Calculated properties

According to PBEsol, ZnBe₂BaB₂O₆F₂ in No. 147 has a bulk modulus of 105 GPa.

At the HSE06 level, CmCl3 in P63/m shows a theoretical bandgap of 5.5 eV.

According to HSE06, a (100) slab of Rh₂YB₂C (about 8 Å thick, with Pd for the outermost Rh) (remark: doubtful) has a N(E) within ~0.2 eV of EF of 0.214 states/eV per atom.

At the BEEF-vdW level, Te_Sb in Ag₂GeSbS₄ in No. 31 (1 in 4) shows a N(E) within ~0.4 eV of EF of 0.134 states/eV per atom.